Calculated properties

WMo3Se8 (#44) / rev-vdW-DF2 / cell volume per atom: 21.1 Å3/atom
ZrTi3O8 (#115), at 12 GPa / DFT (PBE) / cell volume per atom: 11.6 Å3/atom
Sc4AlN5 (#166) / DFT (PBE) / cell volume per atom: 10.9 Å3/atom
FeSnS3 (#160) / rev-vdW-DF2 (remark: not the ground state) / cell volume per atom: 18.7 Å3/atom
In3Al4P3As4 (#160), +0.8% uniaxial strain along [0001] / DFT (r2SCAN) / cell volume per atom: 24.2 Å3/atom
Li2RhScO4 (#164), at 7.5 GPa / DFT (PBEsol) / cell volume per atom: 11.4 Å3/atom
MnFe2Pt2Ni7 (Pmmm), +2% uniaxial strain along [001] / PET-OMat-S (machine-learned potential) / cell volume per atom: 12.1 Å3/atom
PbH2 (P42/mnm), at 16 GPa / DFT (PBE) / cell volume per atom: 12.0 Å3/atom
Pr2CuS4 (#139) / MACE-MPA-0 (machine-learned potential) / cell volume per atom: 21.6 Å3/atom
TaNb3Sb4 (#25) / MACE-MPA-0 (machine-learned potential) / cell volume per atom: 21.5 Å3/atom
MgCd5S3Te3 (#6), +1.2% biaxial strain in the (001) plane / DFT (PBE) / cell volume per atom: 30.4 Å3/atom
Mn3NiAs (#123) / DFT (PBE) (remark: not the ground state) / cell volume per atom: 18.4 Å3/atom
HfZr3Se8 (#164), +0.5% biaxial strain in the (0001) plane / PBE+D3(BJ) / cell volume per atom: 24.5 Å3/atom
Cs2KNiF6 (#225) / PBE+U / cell volume per atom: 18.9 Å3/atom
Cs2HgBiCl6 (P4/mmm) / DFT (PBEsol) / cell volume per atom: 33.2 Å3/atom
CuAlCl2Br2 (#8) / PBE+D3(BJ) / cell volume per atom: 23.2 Å3/atom
TiSi2C3 (#156) / PET-OMat-S (machine-learned potential) / cell volume per atom: 11.4 Å3/atom
In2Ga3P3As2 (Cm), -2.25% biaxial strain in the (100) plane / PET-OMAD-S+D3(BJ) (machine-learned potential) / cell volume per atom: 21.8 Å3/atom
Ti2SiGe (#47), at 5 GPa / DFT (r2SCAN) / cell volume per atom: 14.6 Å3/atom
BaSrRu2O6 (#44) / rSCAN / cell volume per atom: 12.6 Å3/atom
Cu8SeS4Te3 (#35) / DFT (PBEsol) / cell volume per atom: 17.4 Å3/atom
ZrTiS4 (#115), at 2 GPa / PET-OMat-S (machine-learned potential) / cell volume per atom: 19.2 Å3/atom
CuHgO2 (P3m1) / MACE-MPA-0 (machine-learned potential) / cell volume per atom: 14.5 Å3/atom
Pb2CrGaO5 (#46) / PBE+U / cell volume per atom: 14.2 Å3/atom
CoRhNi2Cu2 (#25) / PET-OMat-S (machine-learned potential) / cell volume per atom: 11.8 Å3/atom
Ga3AlP3As (#38) / MACE-MPA-0 (machine-learned potential) / cell volume per atom: 21.5 Å3/atom
Eu3FeO (#221), -3% biaxial strain in the (110) plane / PET-OMat-S (machine-learned potential) / cell volume per atom: 24.7 Å3/atom
TaWMo2C4 (#187), +1.5% uniaxial strain along [1-100] / PET-OMat-S (machine-learned potential) / cell volume per atom: 12.4 Å3/atom
Sb3Se2S (#164) / PET-MAD-S 1.6 (machine-learned potential) / cell volume per atom: 25.0 Å3/atom
Ti8N5 (#115) / PET-MAD-S 1.6 (machine-learned potential) / cell volume per atom: 11.5 Å3/atom
Ge3Si3N8 (#5) / DFT (LDA) / cell volume per atom: 10.3 Å3/atom
Mn3Co3Al2 (P-4m2) / PET-OMat-S (machine-learned potential) / cell volume per atom: 12.2 Å3/atom